First-principles data

Calculations on c-[C(C(C)(CH3))CHCHC(CO)CHCH]* → c-[C(C(C)(CH2))CHCHC(CO)CHCH]* + H* on Ru(10-11) with harmonic transition-state theory on r2SCAN+rVV10//rev-vdW-DF2 (remark: the same calculation in rev-vdW-DF2 missed its lab check on barriers) yield a log10(k_1/s⁻¹), forward step, T = 200 °C of 7.4, a log10(k_1/s⁻¹), forward step, T = 300 °C of 8.4, a log10(k_1/s⁻¹), forward step, T = 400 °C of 9.1 and a log10 k_b (s⁻¹ per site, unit coverages) at 300 °C of 3.4.
Calculations on MoOCl4* → MoOCl3* + Cl* on Mo(110) with harmonic transition-state theory on RPBE//rev-vdW-DF2 (remark: the saddle has no imaginary mode on a rigid slab; it probably has a faster way to split; the saddle is mainly another motion than the bond's breaking) yield a log10(k_1/s⁻¹), forward step, T = 200 °C of 12.3, a log10(k_1/s⁻¹), forward step, T = 300 °C of 12.3, a log10(k_1/s⁻¹), forward step, T = 400 °C of 12.3, a log10 k_b (s⁻¹ per site, unit coverages) at 300 °C of 4.9 and a log10 of the probability of reaction per surface impingement from the gas at 300 °C of 0.0.